Simulation summary

MgZn2Cl6 (space group C2/m) was studied in r2SCAN+D3(BJ), where its mean distance from Zn to its 6 nearest neighbours equals 2.459 Å.
Ba3Mg3Pd3Zn2Cd (space group Cm) was studied in r2SCAN meta-GGA, where its mean distance from Zn to its 6 nearest neighbours equals 2.768 Å and its mean distance from Cd to its 6 nearest neighbours equals 2.866 Å.
Within r2SCAN meta-GGA, Ba3Rh6Zn2Cd (space group C2/m) is found to have a mean distance from Zn to its 6 nearest neighbours of 2.593 Å and a mean distance from Cd to its 6 nearest neighbours of 2.660 Å.
Within r2SCAN meta-GGA, LaZnHfAs3 (space group P21/m) is found to have a mean distance from Zn to its 6 nearest neighbours of 2.597 Å.
ZnHgO2 (space group C2/c) was studied in HSE06 hybrid DFT, where its mean distance from Zn to its 6 nearest neighbours equals 2.162 Å.
Sr2Ir2ZnCd3 (space group Pm) was studied in r2SCAN meta-GGA, where its mean distance from Zn to its 6 nearest neighbours equals 2.693 Å and its mean distance from Cd to its 6 nearest neighbours equals 2.831 Å.
Within r2SCAN meta-GGA, Mg2AgZn2Hg (space group C2/m) is found to have a mean distance from Zn to its 6 nearest neighbours of 2.651 Å and a mean distance from Hg to its 6 nearest neighbours of 2.736 Å.